Calculated properties

* β-Si3N4(10-10) with 4.5 NH2 and 4.5 NH per nm², band of the N-H stretch of NH bonded to two Si (5 modes per cell) at the reacting site before the step N-H* + HfCl4 → N-HfCl3* + HCl, 1.3 nm² cell: rev-vdW-DF2 (remark: not checked against measurements) integrated IR absorption intensity per cell, polarised along the surface normal 16 km/mol
* amorphous SiO2 with 4.1 OH per nm², band of the C-C stretch of CH3 bonded to C (mixed with the rock of CH3 bonded to C; one mode per cell) at the reacting site before the step O-H* + O-Ru(EtCp)* → (O)2Ru* + EtCpH (earlier: Ru(EtCp)(dmpd) binds at O-H and loses dmpd as Hdmpd; dmpd = 2,4-dimethylpentadienyl), 1.5 nm² cell: r2SCAN+rVV10 (remark: not checked against measurements; one small patch, and a learned potential made the glass) integrated IR absorption intensity per cell, polarised along the surface normal 0.1 km/mol
* pristine Rh(111), band of the symmetric Rh-Al stretch of Al bonded to two C and three Rh (mixed with the motion of the slab's own bonds; one mode per cell) at the reacting site before the step Cl* + AlMe2* → AlMe2Cl (earlier: AlMe2Cl monomer dissociates at its bond to Cl), 1.0 nm² cell: DFT-PBEsol (remark: not checked against measurements) integrated IR absorption intensity per cell, polarised along the surface normal 3.1 km/mol
* amorphous HfO2 with a surface F coverage of 6.7 nm⁻², band of the symmetric Hf-F stretch of F bonded to two Hf (one mode per cell), 1.2 nm² cell: DFT-PBEsol (remark: not checked against measurements; one small patch, and a learned potential made the glass) integrated IR absorption intensity per cell, polarised along the surface normal 4.8 km/mol
* (2×1) reconstruction of clean Si(001), band of the rock of NH2 bonded to Ge (one mode per cell) at the reacting site after the step NH3(g) → NH2* + H* (at neighbouring atoms of two dimers in one row (bare Ge and bare Ge)), 2.4 nm² cell: r2SCAN+rVV10 (remark: not checked against measurements; the product may have lower forms) integrated IR absorption intensity per cell, polarised along the surface normal 0.7 km/mol
* hydroxylated α-Al2O3(0001), with 15.3 bridging OH per nm², band of the scissor of CH2 bonded to two C (one mode per cell) at the reacting site after the step O-H* + Ru(EtCp)2 → O-Ru(EtCp)* + EtCpH, 1.4 nm² cell: DFT-PBEsol (remark: not checked against measurements; the product may have lower forms) integrated IR absorption intensity per cell, polarised along the surface normal 0.0 km/mol
* bare Ru(0001), band of the antisymmetric C-H stretch of CH3 bonded to N (the 2nd highest in wavenumber of 3 such; 7 modes per cell) at the reacting site after the step Ta(NMe2)5 → Ta(NMe2)4* + NMe2*, 1.0 nm² cell: DFT-PBEsol (remark: not checked against measurements; another conformer than in r2SCAN+rVV10; the product may have lower forms) integrated IR absorption intensity per cell, polarised along the surface normal 41 km/mol
* bare Mo(110), band of the rock of CH3 bonded to C (mixed with the wag of CH2 bonded to C and three Mo; C-C stretch of CH3 bonded to C; the higher in wavenumber of 2 such; one mode per cell) at the reacting site before the step Et* + H* → C2H6 (earlier: C2H6 dissociates at a bond to H), 1.1 nm² cell: r2SCAN+rVV10 (remark: not checked against measurements) integrated IR absorption intensity per cell, polarised along the surface normal 0.0 km/mol
* amorphous InGaZnO4 with 6.9 OH/nm², band of the Al-O stretch of O bonded to Al, Ga and In (mixed with the In-O stretch of O bonded to Al, Ga and In; one mode per cell) at the reacting site before the step O-AlMe(OiPr)* + H2O → O-Al(OH)(OiPr)* + CH4 (earlier: AlMe2(OiPr) monomer binds at O-H and loses Me as CH4), 1.2 nm² cell: rev-vdW-DF2 (remark: not checked against measurements; one small patch, and a learned potential made the glass) integrated IR absorption intensity per cell, polarised along the surface normal 16 km/mol
* Ir(111) with a (2×2) O adlayer at quarter-monolayer coverage in fcc hollows, band of the Ru-O stretch of O bonded to two Ir and Ru (one mode per cell) at the reacting site after the step RuCp2 → Ru(C5H5)* + C5H5*, 1.0 nm² cell: DFT-PBEsol (remark: not checked against measurements; the product may have lower forms) integrated IR absorption intensity per cell, polarised along the surface normal 0.2 km/mol